Calculated properties

## CsLiAu2S2 (cesium lithium gold sulfide) (space group C2/m, monoclinic)
PET-OMat-S (machine-learned potential) results
remark: doubtful: the cell and its end members may not have kept one structure
enthalpy of mixing ΔH_mix from the P-3m1 end members CsLi3S2 and CsAu3S2: -82.09 meV per atom

## CsLi2AuS2 (cesium lithium gold sulfide) (space group C2/m, monoclinic)
PET-OMat-S (machine-learned potential) results
remark: doubtful: the cell and its end members may not have kept one structure
enthalpy of mixing ΔH_mix from the P-3m1 end members CsLi3S2 and CsAu3S2: -77.34 meV per atom